| compound | space group | method | result |
|---|---|---|---|
| Li2CuP4O12 | P-1 | r²SCAN+U | μ0M 0.052 T |
| ScMn6Ge6 | P6/mmm | DFT-r2SCAN | bare plasma frequency ωpl 2.06 eV; RMS Fermi velocity 3.23 ×10⁵ m/s; ρ·λ 39.2 ×10⁻¹⁶ Ω m²; minimum unscreened plasma frequency 1.29 eV; ωp,max 2.35 eV; resistivity × MFP along the best axis 30.6 ×10⁻¹⁶ Ω m² |
| Sc3Cu4Zn2 | C2/m | DFT-r2SCAN | mean atomic volume 15.9 Å³/atom |
| Pr(OH)2Cl | P2_1/m | r²SCAN shifted to the HSE06 gap | refractive index at 589 nm nearly normal to the bc plane 1.82; real part of the refractive index for E ∥ b at 589 nm 1.83; n(589 nm) at 4° from c 1.84 |
| SrEuCu2Se2F2 | P4mm | DFT-r2SCAN | nearest-neighbour bond length d(Sr–F) 2.47 Å; nearest-neighbour bond length d(Eu–F) 2.49 Å; nearest-neighbour bond length d(Cu–Se) 2.51 Å |
| Li2GeTeO6 | R3 | r²SCAN shifted to the HSE06 gap | real part of the refractive index at 589 nm with the electric field perpendicular to c 1.86; refractive index nc at 589 nm 1.79 |
| Li2UZr2Se6 | C2/m | DFT-r2SCAN | 6d-projected electron count per U site in the occupied bands 2.4; 5f-projected electron count per U site in the occupied bands 3.0; band center ε_5f − EF of occupied U states -1.00 eV; 4d-projected electron count per Zr site in the occupied bands 2.7; 4p-projected electron count per Se site in the occupied bands 4.6; band center ε_4p − EF of occupied Se states -3.81 eV |
| LaY2Co9 | R-3m | DFT-r2SCAN | average Bader volume per La atom 19.6 Å³; average Bader volume per Y atom 14.6 Å³; average Bader volume per Co atom 14.7 Å³ |